Simulation summary

La₂ScAlO₆ [No. 148], (112̄0) slab, film thickness 5.6 Å
functional: GGA-PBE
surface energy: 0.93 J/m2

L10 NiFe [P4/mmm], (101) surface, 4.1 Å film
functional: GGA-PBE
surface energy: 2.14 J/m2

rocksalt SnSe [No. 225], (001) slab, film thickness 11.9 Å
functional: PW91
remark: doubtful: it includes the strain energy of another functional's geometry
surface energy: 0.12 J/m2

CuH₂ [No. 136], (100) slab, film thickness 12.5 Å
functional: DFT-LDA
surface energy: 0.26 J/m2

Nb₂WMo₂ [No. 12], (110) slab, film thickness 8.5 Å
functional: GGA-PBE
remark: doubtful: it includes the strain energy of another functional's geometry
surface energy: 2.80 J/m2

ZrGa2-type TiAl₂, (010) slab, film thickness 12.1 Å
functional: PW91
remark: doubtful: it includes the strain energy of another functional's geometry
surface energy: 1.52 J/m2

tetragonal MgH₂, (001) slab, film thickness 18.0 Å
functional: r2SCAN+D4
remark: doubtful: it includes the strain energy of another functional's geometry
surface energy: 0.85 J/m2

B2 PdCu [No. 221], (110) slab, film thickness 18.8 Å
functional: MEAM (force field)
surface energy: 1.48 J/m2